Computed values

We ran HSE06 hybrid DFT on ordered Hg$_{0.4}$Cd$_{0.6}$Te (R3m) and found that its calculated bandgap energy is 0.70 eV.
When LaCrH6 (R-3m) is calculated with HSE06 hybrid DFT, the calculated bandgap energy is 2.42 eV.
When ZrHf$_{2}$N (P4/nmm) is calculated with HSE12s, the calculated bandgap energy is 0.00 eV.
We ran DFT (PBEsol) on ScPdNS (P4/mmm) (cell parameters taken from ScNiNS) and found that its calculated bandgap energy is 0.00 eV.
We ran HSE06 hybrid DFT on Sr$_{4}$Al$_{2}$Ge$_{2}$BiAs (Pm) and found that its calculated bandgap energy is 0.00 eV.
When C$_{5}$H$_{10}$CdN$_{4}$O$_{4}$S$_{2}$ (P2$_{1}$2$_{1}$2$_{1}$) (under 6 GPa) is calculated with DSH, the calculated bandgap energy is 6.55 eV.
We ran HSE06 hybrid DFT on Sc3RhGaAl2SnGe (Ima2) and found that its calculated bandgap energy is 0.00 eV.
We ran HSE06 hybrid DFT on Rb$_{2}$Na$_{2}$Li$_{2}$SbP (Pm) and found that its calculated bandgap energy is 1.24 eV.
We ran WC on Mg$_{2}$CdZn$_{2}$S$_{5}$ (I$\bar{4}$m2) and found that its calculated bandgap energy is 2.31 eV.
We ran N12-SX on Mg$_{4}$CuGa (I422) ((110) in-plane biaxial strain of +2.4%) and found that its calculated bandgap energy is 0.00 eV.
We ran MN12-SX on CsLi$_{2}$Cl$_{3}$ (P$\bar{4}$m2) and found that its calculated bandgap energy is 6.28 eV.
When La6PAs5 (C2/m) is calculated with HSE06 hybrid DFT (remark: doubtful: the gap is so narrow that the bands may be crossed or inverted), the calculated bandgap energy is 0.02 eV.
We ran HSE06 hybrid DFT on MoPt$_{3}$ (Pm$\bar{3}$m) (under biaxial strain of +1.5% in the (001) plane, other dimensions fixed) and found that its calculated bandgap energy is 0.00 eV.
We ran SCAN+rVV10 on Ca$_{4}$N$_{4}$ClF (C2) and found that its calculated bandgap energy is 0.00 eV.
When HfCr$_{2}$In (P4/mmm) is calculated with OFR2 (remark: not the ground state), the calculated bandgap energy is 0.00 eV.
When VW$_{3}$Se$_{7}$Te (P3m1) is calculated with rVV10, the calculated bandgap energy is 0.00 eV.
When CO2-III (Cmce) (+2.25% biaxial strain in the (010) plane, other dimensions held) is calculated with HSE06+D3, the calculated bandgap energy is 8.32 eV.
When GaAl$_{2}$Sb$_{3}$ (P3m1) (P3m1 atomic arrangement with 17% mixed pairs) is calculated with HSE06 hybrid DFT, the calculated bandgap energy is 1.06 eV.
We ran PBEsol+DMFT on Mn$_{3}$Al$_{2}$Sn (Cmmm) and found that its calculated bandgap energy is 0.00 eV.
We ran optB88-vdW on LaAuO$_{2}$ (Pnnm) ((010) in-plane biaxial strain of +0.5%) and found that its calculated bandgap energy is 2.42 eV.
When MnNb$_{2}$O$_{6}$ (P4$_{2}$/mnm) is calculated with evGW0@r2SCAN, the calculated bandgap energy is 2.20 eV.
We ran DFT-LDA on CuAgAl$_{2}$S$_{3}$Te (P1) (P1 atomic arrangement with 67% mixed pairs) and found that its calculated bandgap energy is 1.44 eV.
When PdCuZn$_{4}$ (C2/m) is calculated with rev-vdW-DF2, the calculated bandgap energy is 0.00 eV.
We ran HSE06 hybrid DFT on ordered CdSe$_{0.5}$S$_{0.5}$ (Pmc2$_{1}$) and found that its calculated bandgap energy is 1.81 eV.
When GaSbO$_{4}$ (P2/c) is calculated with RS-DDH, the calculated bandgap energy is 3.66 eV.
When CH$_{7}$Ga$_{3}$O (P$\bar{1}$) (under 1.5 GPa) is calculated with HSE06+D3(BJ), the calculated bandgap energy is 3.45 eV.
When C$_{14}$H$_{12}$Cl$_{6}$Si$_{2}$ (P$\bar{1}$) (under 1.5 GPa) is calculated with HSE06+D3, the calculated bandgap energy is 5.13 eV.
When SnAg2BeSe4 (I-4) is calculated with HSE06 hybrid DFT, the calculated bandgap energy is 1.42 eV.
When NiSeBr (C2/m) is calculated with HSE06 hybrid DFT, the calculated bandgap energy is 0.80 eV.
We ran r2SCAN meta-GGA on Sn$_{3}$Ge$_{5}$Se$_{2}$Te$_{6}$ (Cm) (remark: doubtful: so small a gap may close between the k-points) and found that its calculated bandgap energy is 0.02 eV.
We ran r2SCAN+D3(BJ) on C$_{6}$H$_{6}$Br$_{2}$N$_{2}$O (P$\bar{1}$) (cell parameters taken from C$_{6}$H$_{6}$I$_{2}$N$_{2}$O) and found that its calculated bandgap energy is 3.05 eV.
When SnPtS$_{2}$Se$_{2}$ (Pm) (cell parameters taken from TiPtS$_{2}$Se$_{2}$) is calculated with evGW0@PBEsol, the calculated bandgap energy is 0.90 eV.